First-principles data

Formula	System	Theory	Remark	log10 of the equilibrium fractional coverage of the molecular (non-dissociated) precursor state at 250 °C, ignoring its reactions
amorphous SiO2 with 4.1 Si-CH3 per nm²	tricarbonyl(trimethylenemethane)ruthenium adsorbed, 1.45 nm² cell, gas at 10 Pa	transition-state theory on r2SCAN+rVV10	not checked against measurements; one patch of a glass that a learned potential made; the slab may have a lower form	-8.5
a-Si$_3$N$_4$ with 4.3 NH$_2$/nm² and 4.3 NH/nm²	H2O adsorbed on a full inhibitor layer of methanesulfonic acid (bound by MeSO3H + NH2* → CH3SO3* + NH3; 3.4 per nm²), 1.16 nm² cell, gas at 10 Pa	transition-state theory on HSE06-D3(BJ)//r2SCAN+rVV10	r2SCAN+rVV10 missed its lab check on layers' densities and losses; one patch of a glass that a learned potential made; the slab has a lower form	-6.5